First-principles data

| Formula | System | Theory | Remark | Hydrogen binding energy with respect to interstitial H 5.0 Å into amorphous SiO<sub>2</sub> (positive = bound), Fermi level at the conduction-band minimum of amorphous InGaZnO<sub>4</sub> [eV] |
|---|---|---|---|---|
| H-decorated O vacancy near the interface of amorphous SiO<sub>2</sub> on amorphous InGaZnO<sub>4</sub> (interface model 2) | d<sub>int</sub> = 5.7 Å (in a-SiO<sub>2</sub>, from interface #1) | r2SCAN | one site in one model; not checked against measurements | -0.03 |